Computed values

Crystal, Space group, System, Functional, Vacuum work function [eV]
As₂CaPd₂, -, "(100)-oriented slab, thickness ≈ 9 Å, indices referred to the ordered cell, Ge substituted for the outermost As", DFT (PBEsol), 4.15
(112̄0)-oriented rhombohedral CoCu surface, "R3̄m, No. 166", d_slab = 7.5 Å, r2SCAN meta-GGA, 4.44